Computed values

| Formula | Space group | Case | Theory | Result |
|---|---|---|---|---|
| AgGe2La2Pd | P-6m2, hexagonal | - | HSE06 | average DOS within approximately ±0.4 eV of the Fermi level 0.469 states/eV per atom |
| AsBiCd2Cs2 | P4mm, tetragonal | - | vdW-DF-C09 | average DOS within approximately ±0.4 eV of the Fermi level 0.110 states/eV per atom |
| Al8Hf3W | Cm, monoclinic | neutral point defect Hf_Al (site 1 of 4), 36 atoms/cell | r2SCAN | average DOS within approximately ±0.4 eV of the Fermi level 0.461 states/eV per atom |
| GePd3Sr2 | R-3m, rhombohedral | neutral point defect V_Sr, 24 atoms/cell | HSE06 | average DOS within approximately ±0.4 eV of the Fermi level 0.246 states/eV per atom |
| TaMnPd6 | P4/mmm | Ti substituting for Ta, 1 in 4 | r2SCAN | average DOS within approximately ±0.4 eV of the Fermi level 0.509 states/eV per atom; spin polarization P close to the Fermi level 7.15 %; cell spin magnetic moment 18.22 μ_B; largest on-site spin moment 4.343 μ_B |
| NiRhSi2 | P4mm, tetragonal | point defect Co_Ni, 1 out of 8 | SOGGA | average DOS within approximately ±0.4 eV of the Fermi level 0.449 states/eV per atom |
| Ru2Co4NiPtAl8 | I4/mmm | - | LDA | average DOS within approximately ±0.4 eV of the Fermi level 0.406 states/eV per atom; mixing energy relative to RuCo2NiAl4 and RuCo2PtAl4 in the P4/mmm structure -1.566 meV/atom |
| Fe3ZnAl4 | P4/mmm | neutral Al-on-Fe antisite (site 1 of 3), 32-atom cell | HSE12s | average DOS within approximately ±0.4 eV of the Fermi level 0.227 states/eV per atom; spin polarization P close to the Fermi level -15.42 %; cell spin magnetic moment 14.82 μ_B; largest on-site spin moment 2.971 μ_B |
| Ge3Te4 | R-3m, rhombohedral | point defect Co_Ge (site 1 of 2), 1 out of 12 | LDA | average DOS within approximately ±0.4 eV of the Fermi level 0.461 states/eV per atom |
| Fe3GeZr2 | P6_3/mmc, hexagonal | - | PBEsol | average DOS within approximately ±0.4 eV of the Fermi level 0.676 states/eV per atom; spin polarization P close to the Fermi level -10.83 %; largest on-site spin moment 1.613 μ_B |
| YbPtBi | F-43m | - | r2SCAN | average DOS within approximately ±0.4 eV of the Fermi level 5.645 states/eV per atom |
| Ca2RuZn3 | R-3m | Na substituting for Ca, 1 in 8 | r2SCAN+rVV10+SOC | average DOS within approximately ±0.4 eV of the Fermi level 0.428 states/eV per atom |